Simulation summary

At the r²SCAN level, B on Si's site next to a vacancy of N in beta-Si3N4 (P63/m) (charge 0, on the N site with 3 Si at 1.73 Å) (remark: the vacancy's electrons may be shared out unevenly) shows a ⟨q_Bader⟩ over 2 N atoms at 3.7 Å from the defect centre of -2.31 e, a Bader charge on a single N atom at 3.8 Å from the defect centre of -2.32 e and a Bader charge on a single N atom at 3.9 Å from the defect centre of -2.31 e.